Calculated properties

| Crystal | Symmetry | System | Method | Remark | Magnetic moment [μB per atom] |
|---|---|---|---|---|---|
| (110)-oriented MnAu2Zn surface | Fm-3m | d_slab = 4.4 Å | r²SCAN+rVV10 | - | 1.16 |
| (010)-oriented orthorhombic europium(III) fluoride surface | - | d_slab = 10.5 Å | r2SCAN | - | 1.50 |
| Co3Ni2 | R-3m | (11-20) surface, 4.9 Å film | PBEsol | - | 1.32 |
| FeCoSi | - | (010) film, about 7 Å thick, with Hf for the outermost Co | r2SCAN | doubtful | 0.78 |
| copper germanate (CuGeO3) | C2/m | - | EV93 | not the ground state | 0.20 |
| Pt2NiAg | R-3m | - | PBEsol | - | 0.27 |
| (110)-oriented MnFe3Ni surface | I4mm | d_slab = 5.9 Å | r2SCAN | - | 2.67 |
| Hf4Zr4Ir4CoNi3 | P-43m | - | r²SCAN+rVV10 | - | 0.13 |
| (001)-oriented layered perovskite Sr2VO4 surface | - | d_slab = 6.3 Å | rev-vdW-DF2 | doubtful: differences from other cells or methods may come from unequal k-meshes, smearings or other settings | 0.10 |
| (100)-oriented TaCo3 surface | I4/mmm | d_slab = 7.2 Å | r2SCAN | - | 0.81 |
| Pt2Pd2Ni5 | C2/m | (001) surface, 11.0 Å film | PBEsol | - | 0.56 |
| AgMnSe2 | R3m | (11-20) surface, 3.7 Å film | HSE06 | not the ground state | 1.00 |
| TaFe3 | Pm-3m | - | OFR2 | - | 0.75 |
| V4CoRu3 | Im-3m | - | r²SCAN+rVV10 | - | 0.52 |
| YNiO3 | Pnma | (100) surface, 11.0 Å film | r²SCAN+rVV10 | - | 0.20 |
| (110)-oriented Co2AlSi surface | Fm-3m | d_slab = 5.9 Å | PBEsol | - | 0.00 |